Calculated properties

Calculations on ZrCl4 adsorbed on a full inhibitor layer of (dimethylamino)trimethylsilane (bound by SiMe3(NMe2) + H* → SiC3H9* + C2H7N; 2.8 per nm²) on a-SiO2 slab with 4.1 surface OH per nm² (1.45 nm² supercell) with r2SCAN+rVV10 (remark: one patch of a glass that a learned potential made; the slab has a lower form) yield a smallest separation between an Zr atom of the molecule and an C atom of an inhibitor of 2.93 angstrom, a vertical distance of the precursor's Zr above the undisturbed layer's highest heavy atom of 0.3 angstrom and a sum of the Bader net atomic charges over the adsorbed molecule of -0.02 e.